First-principles data

GaN (under biaxial strain of +2% in the (0001) plane) was studied in GGA-PBEsol, where its harmonic average of the effective mass of holes over crystal directions equals 0.362 m0, its energy difference ΔE with respect to the unstrained lattice equals 11.46 meV atom⁻¹ and its mean in-plane stress σ∥ (positive = tensile) equals 7.962 GPa. Experiment gives unstrained GaN (hexagonal, P63mc) a hole mass of 0.8 m_e (300 K).